First-principles data

Compound  Space group  Functional  Formation enthalpy [eV per atom]
orthorhombic CoSSb  Pca2₁  r2SCAN+rVV10  -0.38